crystal & symmetry & system & theory & calculated direct band gap [eV] \\
\hline
GaNbO4 & Cmcm & - & DFT-PBEsol & 3.867 \\
black orthorhombic caesium lead triiodide & - & -1.6% uniaxial strain along [100] & r²SCAN0 & 4.170 \\